DFT results

A freestanding sheet of rhombohedral Hf3ZrS8 in R-3m (1-layer) was studied in DFT (LDA), where its EA equals 5.5 eV. The (100) surface of orthorhombic Cu2SiSSe2 in Cmc2_1 (film 11.4 angstroms in thickness) was studied in MS-PBEl, where its EA equals 3.3 eV. Within DFT (r2SCAN), the point defect Te(Se) (site 1 of 7) in a sheet of In2Ga6Se7S (1 out of 14) is found to have an EA of 3.9 eV. The (100) surface of AlTiTaO6 in P42nm (9.2 Å film) was studied in TASK, where its EA equals 4.6 eV. Within DFT (r2SCAN), the neutral point defect Vac(Ga) in a sheet of RhGaSe3 (periodic cell with 20 atoms) is found to have an EA of 5.7 eV. Within vdW-DF-C09, the (110) surface of monoclinic BaAgInP2 in C2/m (film 8.1 angstroms in thickness) is found to have an EA of 2.4 eV. The (100) surface of orthorhombic CdZnO2 in Pna2_1 (film 11.8 angstroms in thickness) was studied in vdW-DF-cx, where its EA equals 4.9 eV. The (10-10) surface of rhombohedral Rb2CdSnCl6 in R-3 (film 4.4 angstroms in thickness) was studied in DFT (LDA), where its EA equals 2.9 eV. Within DFT-PBEsol, the (010) surface of orthorhombic Cu2SiS2Se in Imm2 (film 22.0 angstroms in thickness) is found to have an EA of 4.3 eV. The (11-20) surface of rhombohedral KSmS2 in R-3m (film 4.1 angstroms in thickness) was studied in DFT (r2SCAN), where its EA equals 4.4 eV. Within HISS, the (100) surface of orthorhombic K3H2F in Immm (film 9.7 angstroms in thickness) is found to have an EA of 0.6 eV. Within DFT (r2SCAN), the (0001) surface of rhombohedral In2Te3 in R-3c (film 6.7 angstroms in thickness) is found to have an EA of 4.9 eV. Within HSE03, the (101) surface of tetragonal Pb2SSe in P4/nmm (film 12.3 angstroms in thickness) is found to have an EA of 3.7 eV. The (010) surface of monoclinic RaS2 in C2/c (film 9.6 angstroms in thickness) was studied in mTASK, where its EA equals 1.3 eV. Within hybrid DFT (HSE06), the (11-20) surface of rhombohedral Cd4HgS2Se3 in R3m (film 8.5 angstroms in thickness) is found to have an EA of 4.2 eV. The (110) surface of Ga2AsSb in I-42d (6.3 Å film) was studied in DFT (r2SCAN), where its EA equals 4.7 eV.